First-principles data

(100) TiNbO4 surface (I-4m2), 5.9 Å thin film; RPBE (remark: doubtful: it includes the strain energy of another functional's geometry); surface energy γ 0.6 J/m2
Hf2Zr4C3N3 (C2/m); DFT (LDA); enthalpy of formation -1.5 eV/atom
VCl3 (vanadium(III) chloride) (R-3), 2D sheet, 2 monolayers; DFT (r2SCAN); electron affinity 6.0 eV
ordered HfPtSe3.5S0.5, 2D sheet; PET-MAD-S 1.6+D3(BJ) (machine-learned potential); enthalpy of formation -0.9 eV/atom